DFT results

r2SCAN ΔSCF gives an O atom (neighbours In at 2.10 Å (which has 5 O), In at 2.22 Å (6 O), In at 2.24 Å (5 O), In at 2.39 Å (6 O)) in amorphous InGaZnO4 (a-InGaZnO4) (melt-quench model no. 2, without defects) (remark: not checked against measurements; a learned potential made the glass) a core-level O 1s binding-energy shift (relative to its element's mean in the defect-free film) of 0.20 eV. ωB97M-V//ωB97X-D3(BJ) predicts that the gas-phase oxidative addition Ir(EtCp) + H2 → IrH2(EtCp) (remark: this method missed its lab check on transition metals' reaction enthalpies; strong spin-orbit coupling is left out) has a reaction enthalpy at 298 K of -263.4 kJ/mol, a Gibbs energy of reaction at 100 °C and 1 bar of -212.7 kJ/mol, a Gibbs energy of reaction at 200 °C and 1 bar of -198.9 kJ/mol, a Gibbs energy of reaction at 300 °C and 1 bar of -184.9 kJ/mol and a Gibbs energy of reaction at 400 °C and 1 bar of -170.9 kJ/mol. harmonic transition-state theory on r2SCAN+rVV10//rev-vdW-DF2 gives the reaction NH* → H* + N* on Sc/Si-terminated ScSi(010) (axes c < a < b) (remark: the same calculation in rev-vdW-DF2 missed its lab check on barriers) a log10 of the backward rate constant in s⁻¹ (300 °C, per site at unit coverages) of 1.9. r2SCAN+rVV10 gives the clean (110) surface of rutile-phase TiO2 following HF adsorption to a coverage of 0.9 molecules/nm² (surface unit cell of 1.15 nm²) (remark: from a provisional projection; sensitive to the slab's thickness) a mean F-Ti ICOHP (added F bonded to 1 Ti) of -6.00 eV and a mean F-Ti bond order ICOBI (added F bonded to 1 Ti) of 0.87. r2SCAN+rVV10 predicts that the reaction O-H* + Mo(NtBu)2(NMe2)2 → O-Mo(NtBu)2(NMe2)* + HNMe2 (Mo(NtBu)2(NMe2)2 = bis(tert-butylimido)bis(dimethylamido)molybdenum) on amorphous WO3 surface bearing 4.1 OH groups per square nanometer, a model of the native oxide on W metal (1.46 nm² surface unit cell) (remark: not checked against measurements; a structure isn't fully relaxed; one patch of a glass that a learned potential made; other bonds change too; the product isn't quite the equation's) has a reaction energy (from the separated reactants to the adsorbed products) of -3.22 eV. transition-state theory on PBEsol with r2SCAN+rVV10's prefactor predicts that a single Cu atom adsorbed on Ir(100) (remark: the same calculation in r2SCAN+rVV10 missed its lab check on barriers) has a rate per path of hopping in the easiest direction (25 °C) of 1.1 s⁻¹, a rate per path of hopping in the easiest direction (100 °C) of 350 s⁻¹, a rate per path of hopping in the easiest direction (250 °C) of 260000 s⁻¹ and a rate per path of hopping in the easiest direction (400 °C) of 1e+07 s⁻¹. ωB97M-V//r2SCAN+rVV10 gives CF2/hydroxylated m-HfO2(001), bridging OH density 7.6 nm⁻² (molecularly adsorbed at 0.95 per nm²) (remark: not checked against measurements; at best metastable, as a reacted form is lower in r2SCAN+rVV10) an adsorption energy (negative if bound) of -1.32 eV. r2SCAN with semicore states gives an O atom (bonded to 3 Ga at 1.90 to 2.01 Å) in amorphous Ga2O3 (a-Ga2O3) (melt-quench model no. 3, without defects) (remark: such values missed their lab check; a learned potential made the glass) a quadrupole coupling C_Q of ¹⁷O of 7.07 MHz. r2SCAN+rVV10 gives the reaction C11H19O2* + H2 → Hthd + H* at a full inhibitor layer of 2,2,6,6-tetramethyl-3,5-heptanedione (enol) (bound by Hthd + NH2* → C11H19O2* + NH3; 1.7 per nm²) on a-Si3N4 slab terminated by NH2 (4.3 nm⁻²) and NH (4.3 nm⁻²) (1.16 nm² surface unit cell) (remark: its edge-sharing tetrahedra may be unusually reactive; one patch of a glass that a learned potential made; the slab has a lower form) a length of the new H-Si bond in the product of 1.48 Å. LDA predicts that tetragonal (P42/nmc) Hf0.5Zr0.5O2 with Ce on 6.25% of the cation sites (clamped to the polar phase's (111) plane at -2% biaxial strain, in its own lowest orientation, one quasi-random Hf15Zr15Ce2O64 cell) (remark: the same calculation in r2SCAN+rVV10 missed its lab check; the tetragonal cell is distorted, and is tetragonal only on average) has a mean static permittivity (at fixed strain) of 27.7, a static permittivity normal to the film (at fixed strain, with its fourfold axis at about 55° to the film's normal) of 28.6, a lowest principal static permittivity (at fixed strain) of 18.1, a middle principal static permittivity (at fixed strain) of 31.1 and a highest principal static permittivity (at fixed strain) of 34.0. HISS predicts that vacant O site in amorphous In–Ga–Zn oxide (In:Ga:Zn = 4:1:1) (174-atom model no. 4) (remark: a learned potential made the glass; not checked against measurements; corrected for the glass's own relaxation) has a transition level below conduction band (+2/0, between each charge's most stable site) of -0.60 eV. harmonic transition-state theory on RPBE//rev-vdW-DF2 predicts that SiI* + H* → HI* + Si* on NbSi2 (10-12), Si-terminated surface (remark: the saddle is mainly another motion than the bond's breaking) has a log10 of the backward rate constant in s⁻¹ (300 °C, per site at unit coverages) of 9.0. r²SCAN predicts that the boron–fluorine complex (BMg–FO) in MgO [Fm-3m] (charge +1, Cs symmetry, atom: the defect's B, with 3 O and 3 Mg as neighbours) has an on-site force constant (stiffest axis, with all other atoms held) of 20.3 eV/Å², an on-site force constant (middle axis, with all other atoms held) of 17.7 eV/Å² and an on-site force constant (softest axis, with all other atoms held) of 16.6 eV/Å². r2SCAN on r2SCAN+rVV10 geometries predicts that the reaction Si-C + NH3 → Si-NH2 + H-C of one molecule with one Si-C bond in CH2-bridged OSG (SiCOH) with CH2 at 25% of the bridging sites (modeled as Si32C16O48H32) (attack on Si bonded to 2 O and 2 C, cleaving one 1.86 Å bond to C that carries 2 H and 2 Si, at 105°, 106° and 126° to that bond, site chosen for low TS energy) (remark: not checked against measurements; the glass is a bond-switching model) has an energy of the molecule beside the bond before it reacts (relative to the free gas and the empty glass) of -0.20 eV. LAK on r2SCAN geometries predicts that an O atom (bonded to 3 In at 2.02 to 2.42 Å) in amorphous In2O3 (a-In2O3) (melt-quench model no. 2, without defects) (remark: such values missed their lab check; a learned potential made the glass) has a quadrupole coupling C_Q of ¹⁷O of 4.50 MHz. r2SCAN+rVV10 gives anatase TiO2 with 1 Sc for Ti and 1 F for O in 16 formula units (lowest arrangement found, stress-free, space group Pmm2) (remark: not checked against measurements) a share of O in the valence band edge of 0.96 and a share of Ti in the conduction band edge of 0.97.